DFT results

a single gas-phase pair of neutral Mg and Zr atoms (projectile: Zr, target: Mg at rest, energy: lab frame, scattering: classical, potential: repulsive part, state: lowest found) was studied in scalar-relativistic r²SCAN (remark: not checked against measurements), where its nuclear contribution to the stopping cross section at 475 eV equals 588 eV Å², its nuclear contribution to the stopping cross section at 1426 eV equals 968 eV Å², its nuclear contribution to the stopping cross section at 4753 eV equals 1570 eV Å² and its nuclear contribution to the stopping cross section at 14260 eV equals 2190 eV Å². the aqueous reaction SiF(OH)2(CH3) + HF → CH4 + SiF2(OH)2 (undissociated molecules at 1 mol/L in pure water, no explicit solvent) was studied in ωB97M-V/C-PCM//B3LYP-D4 (remark: checked against only a few measurements), where its reaction Gibbs energy ΔrG at 25 °C equals -128.7 kJ mol⁻¹. The etch step (*N)3Si(NH2) + HF(g) + NH3(g) → (*N)2SiF(NH2) + *NH + NH3(g) (HF breaking the Si-N back bond, with NH3 as the proton's relay) on amorphous Si3N4 with 4.3 NH2 and 4.3 NH per nm² (at the Si that starts bonded to N at 1.72, N at 1.75, N at 1.77 and N at 1.77 Å, whose 1.77 Å bond breaks, 1.16 nm² cell) was studied in r²SCAN+rVV10 (remark: not checked against measurements; one patch of a glass that a learned potential made; one site of one small amorphous model; the surface is metastable, as it has a lower form), where its total adsorption energy of the two co-adsorbed reactants (negative for exothermic adsorption) equals -1.41 eV. Within DFT (PBEsol), polar orthorhombic (Pca21) Hf₀.₅Zr₀.₅O₂ with Ce on 6.25% of the cation sites (single-domain (111) epitaxial film at -2% in-plane biaxial strain, single Hf₁₅Zr₁₅Ce₂O₆₄ SQS, 1 ∥ long axis, 3 ∥ polarization defined relative to the fluorite phase) (remark: not checked against measurements) is found to have an elastic tensor component C11 of 406 GPa, an elastic tensor component C22 of 396 GPa, an elastic tensor component C33 of 378 GPa, an elastic tensor component C23 of 141 GPa, an elastic tensor component C13 of 139 GPa and an elastic tensor component C12 of 174 GPa.